Computed values

Within DFT (r2SCAN), Pt₂PbSb (P6̄m2, No. 187) is found to have a solar absorptance of a flat surface of 31 %, a Q_LSP (−ε′/ε″) at 633 nm of 0.92, an optical reflectivity at a wavelength of 633 nm of 73 % and a luminous transmittance in daylight (10 nm film) of 25 %.

LiBa₂CuAs₂ (Pmma, No. 51) was studied in DFT (r2SCAN), where its density ρ equals 5.25 g/cm3, its signed distance to the hull of all other phases (positive above) equals 18 meV per atom and its cohesive energy equals 3.57 eV atom⁻¹.

BaPt₂B₂ (I4/mmm, No. 139) was studied in DFT (r2SCAN), where its mean atomic volume equals 18 A^3/atom.

Within r2SCAN+D4, platinum(II) iodide (Pnnm, No. 58) is found to have an effective mass of electrons of 0.99 m_0.

Ti3N2H (P-3m1) was studied in DFT (r2SCAN), where its mean atomic volume equals 9 A^3/atom.

Within DFT (r2SCAN), Y₂MnH₆ (Fm3̄m, No. 225) is found to have a density ρ of 4.77 g/cm3, a cohesive energy of 3.39 eV atom⁻¹ and a density of states at the Fermi level of 0.238 per eV per atom.

Within DFT (r2SCAN), tetradymite-type Sb₂Te₂S (R3̄m, No. 166) is found to have a magnetization M of 0.0 μB/atom.

Within hybrid DFT (HSE06), ordered Hg₀.₅Zn₀.₅I₂ (P2₁/m, No. 11) is found to have a theoretical minimum direct band gap of 2.41 eV and a theoretical SOC-corrected band gap of 2.09 eV.

SrPt₂Si₂ (I4/mmm, No. 139) was studied in DFT (PBEsol), where its magnetization M equals 0.0 μB/atom.

MgBe₂As₂ (P3̄m1, No. 164) was studied in HSE06+D3, where its mean atomic volume equals 15 A^3/atom.

tin(IV) selenite (P2₁/c, No. 14) was studied in DFT (r2SCAN), where its highest Γ-point phonon frequency without LO–TO splitting equals 888 cm^-1, its position of the strongest Raman peak between 120 and 400 cm⁻¹ equals 270 cm^-1, its Raman scattering efficiency of the strongest peak in the 120–400 cm⁻¹ range equals 80.8 10⁻⁹ per cm and steradian, its combined scattering efficiency of all Raman peaks from 120 to 400 cm⁻¹ (longitudinal optical phonons omitted) equals 175.9 10⁻⁹ per cm and steradian and its area of the dominant Raman band in the 120–400 cm⁻¹ window normalised to the whole-spectrum area equals 10 %.

LuZn2Ga2 (I4/mmm) was studied in DFT (r2SCAN), where its magnetization M equals 0.0 μB/atom.

Within DFT (r2SCAN), HfVGe (I4/mmm, No. 139) is found to have a density ρ of 10.06 g/cm3, a signed distance to the hull of all other phases (positive above) of -86 meV per atom, a cohesive energy of 5.66 eV atom⁻¹ and a density of states at the Fermi level of 0.33 per eV per atom.

Within r2SCAN+rVV10, Mg₄NiGeH₄ (P4̄2m, No. 111) is found to have a magnetization M of 0.0 μB/atom.

Within DFT (r2SCAN), Ag₂Sn (Cmcm, No. 63) is found to have a formation energy from the elements of 0.1 eV atom⁻¹.

CaYCuAs₂ (P6₃mc, No. 186) was studied in r2SCAN, with a core hole, where its mean As 3d5/2 core-level binding energy from core-hole calculations equals 40.35 eV and its range of As 3d5/2 core-level binding energies across sites equals 1.01 eV.